r2SCAN+rVV10 run on cubic PbS (100)/cubic SrTe (100) finished: ideal work of separation (W_sep) = 0.44 J/m^2, shortest distance across the interface = 3.15 angstrom, interface dipole potential step ΔV = 0.25 eV
r2SCAN+rVV10 run on Ibam SiSe2(110) on Immm Na2PtO2(011) finished: ideal work of separation (W_sep) = 0.32 J/m^2, shortest distance across the interface = 2.94 angstrom, interface dipole potential step ΔV = 1.48 eV
r2SCAN+rVV10 run on Pm-3m ScRh3(111) on C2/c CaGa4O7(100) (remark: this method failed a lab check: work of separation) finished: ideal work of separation (W_sep) = 2.66 J/m^2
r2SCAN+rVV10 run on Rh (001)/ZnAl₂O₄ (001) (spinel type) stack (remark: this method failed a lab check: a work of adhesion's change between two substrates) finished: separation work = 1.46 J/m^2, W_adh (upper limit 2 × metal surface energy) = 1.46 J/m^2, contact angle = 122 °
r2SCAN+rVV10 run on α-CdP₂ (100)/zinc-blende ZnTe (110) finished: ideal work of separation (W_sep) = 0.33 J/m^2, shortest distance across the interface = 2.43 angstrom, interface dipole potential step ΔV = -0.16 eV
r2SCAN+rVV10 run on hexagonal MoTe₂ (0001)/cubic PbSe (100) finished: ideal work of separation (W_sep) = 0.40 J/m^2, shortest distance across the interface = 3.76 angstrom, interface dipole potential step ΔV = 0.03 eV
r2SCAN+rVV10 run on rhombohedral Th₃N₄ (0001)/orthorhombic BaB₂Se₆ (001) finished: ideal work of separation (W_sep) = 0.49 J/m^2, shortest distance across the interface = 2.83 angstrom, interface dipole potential step ΔV = -0.42 eV
r2SCAN+rVV10 run on Cmcm SrSn(010) on P-31m CaSb2O6(10-11) (remark: this method failed a lab check: work of separation) finished: ideal work of separation (W_sep) = 1.79 J/m^2